Computed values

SrZn$_{2}$Al$_{2}$ (space group P4/mmm) by MACE-MPA-0 (machine-learned potential) => C$_{44}$ 44.18 GPa, isotropic Poisson ratio (VRH) 0.231, longitudinal wave speed c$_{L}$ in a polycrystal 4.803 km/s, S-wave velocity of the polycrystalline material 2.842 km/s, Debye temperature Θ$_{D}$ from the average sound velocity 340.2 K
Ba2RuRhPb2 (space group P-4m2) by PET-MAD-S 1.6 (machine-learned potential) => C$_{44}$ 15.03 GPa, isotropic Poisson ratio (VRH) 0.271, longitudinal wave speed c$_{L}$ in a polycrystal 2.733 km/s, S-wave velocity of the polycrystalline material 1.533 km/s, Debye temperature Θ$_{D}$ from the average sound velocity 163.9 K
SrZnGaN (space group P4/nmm) by PET-MAD-S 1.6 (machine-learned potential) => C$_{44}$ 37.30 GPa, isotropic Poisson ratio (VRH) 0.286, longitudinal wave speed c$_{L}$ in a polycrystal 4.689 km/s, S-wave velocity of the polycrystalline material 2.569 km/s, Debye temperature Θ$_{D}$ from the average sound velocity 324.6 K
LiAgIn$_{2}$Te$_{4}$ (space group I-4) by PET-OMAD-S (machine-learned potential) => C$_{44}$ 18.53 GPa, isotropic Poisson ratio (VRH) 0.314, longitudinal wave speed c$_{L}$ in a polycrystal 3.083 km/s, S-wave velocity of the polycrystalline material 1.605 km/s, Debye temperature Θ$_{D}$ from the average sound velocity 167.2 K
NaLi3TiS4 (space group P-43m) by GGA-PBEsol => C$_{44}$ 4.79 GPa, isotropic Poisson ratio (VRH) 0.346, longitudinal wave speed c$_{L}$ in a polycrystal 4.439 km/s, S-wave velocity of the polycrystalline material 2.152 km/s, Debye temperature Θ$_{D}$ from the average sound velocity 255.3 K
CsAgPo (space group P4/nmm) by PET-MAD-S 1.6 (machine-learned potential) => C$_{44}$ 5.57 GPa, isotropic Poisson ratio (VRH) 0.311, longitudinal wave speed c$_{L}$ in a polycrystal 2.147 km/s, S-wave velocity of the polycrystalline material 1.125 km/s, Debye temperature Θ$_{D}$ from the average sound velocity 111.4 K
famatinite-type In3GaAs4 (space group I-42m) by GGA-PBEsol => C$_{44}$ 39.17 GPa, isotropic Poisson ratio (VRH) 0.283, empirical Vickers hardness estimate 4.483 GPa, longitudinal wave speed c$_{L}$ in a polycrystal 4.211 km/s, S-wave velocity of the polycrystalline material 2.315 km/s, Debye temperature Θ$_{D}$ from the average sound velocity 256.9 K
ZrRuNiAl (space group F-43m) by vdW-DF3-opt2 => C$_{44}$ 75.46 GPa, isotropic Poisson ratio (VRH) 0.387, longitudinal wave speed c$_{L}$ in a polycrystal 5.497 km/s, S-wave velocity of the polycrystalline material 2.360 km/s, Debye temperature Θ$_{D}$ from the average sound velocity 323.3 K